DFT results

With r2SCAN with HSE06 band edges, we obtain for a W interstitial defect (W$_{\mathrm{i}}$) in yttrium aluminum garnet (YAG) (remark: a lower state may be missing; spin-orbit coupling matters here, and is left out; less sure for a partly filled d or f shell; a charge may not be stable; the host's gap may be too narrow) a (+/2+) level relative to the valence band maximum of 4.70 eV, a (+/2+) level's depth below the conduction band minimum of 1.55 eV, a (0/+) level relative to the valence band maximum of 4.82 eV and a (0/+) level's depth below the conduction band minimum of 1.43 eV.